Calculations on rhombohedral Hf2WTiC4(11-20) surface [R3m] (slab thickness = 7.9 Å) with DFT (PBEsol) yield a density of states within about 0.2 eV of the Fermi level of 0.324 states/eV per atom.
Calculations on orthorhombic Zr6NO2(001) surface [Pnnm] (slab thickness = 19.4 Å) with MACE-MPA-0 (machine-learned potential) yield a surface energy of 1.53 J/m².
Calculations on tetragonal MgZr2As2(100) surface [P4/mbm] (slab thickness = 14.6 Å) with DFT (PBEsol) yield a density of states within about 0.2 eV of the Fermi level of 0.784 states/eV per atom.
Calculations on tetragonal Ag2HgGeSe4(100) surface [I-42m] (slab thickness = 5.9 Å) with r²SCAN+D3(BJ) yield a surface energy of 0.52 J/m².
Calculations on a ruthenium dopant on an iron site (Ru(Fe)) (site 2 of 2) in triclinic LiFeO3 [P1] (1 of 6 replaced) with HISS (remark: not the ground state) yield a computed gap between filled and empty levels of 2.076 eV, a net spin moment of the cell of 16 μB and a largest spin moment on one atom of 2.842 μB.
Calculations on cubic RbKNaSb(110) surface [F-43m] (slab thickness = 5.8 Å) with hybrid DFT (HSE06) yield a computed band gap of 0.52 eV.
With DFT (PBEsol), we obtain for rhombohedral MgZrO3 [R3c] a formation energy of -3.19 eV per atom.
With hybrid DFT (HSE06), we obtain for hexagonal Ru9Ir [P-6m2] (remark: doubtful: the average over energy may be far from the value at the Fermi level itself, and can even change the other way) a density of states within about 0.4 eV of the Fermi level of 0.630 states/eV per atom.
Calculations on a silicon dopant on a tellurium site (Si(Te)) in skippenite (Bi2Se2Te) (1 of 7 replaced) with PET-OMAD-S (machine-learned potential) (remark: doubtful: it includes the strain energy of another functional's geometry) yield a substitution energy of 2.42 eV.
With DFT (PBEsol), we obtain for orthorhombic Mg5TiIr6 [Immm] a formation energy of -0.39 eV per atom.
Calculations on VB2 [P-3m1] with r²SCAN+SOC yield a density of states within about 0.4 eV of the Fermi level of 0.374 states/eV per atom.
With DFT (r2SCAN), we obtain for the (010) surface of CuPS [Pnma] (5.3 Å film) an electron affinity of 3.64 eV.
With DFT (PBEsol), we obtain for rhombohedral Mo4C3 [R3m] a bulk modulus of 322 GPa.
Calculations on a nanosheet of monoclinic TiPtSe4 [C2/m] (3L) with rVV10 yield an electron affinity of 5.06 eV.
Calculations on orthorhombic YZn2Ge2(001) surface [Cmcm] (slab thickness = 7.9 Å) with hybrid DFT (HSE06) yield a density of states within about 0.2 eV of the Fermi level of 0.301 states/eV per atom.
Calculations on monoclinic TaPt2S2Se4 [Cm] with HSE06+D3(BJ) yield a density of states within about 0.4 eV of the Fermi level of 0.311 states/eV per atom.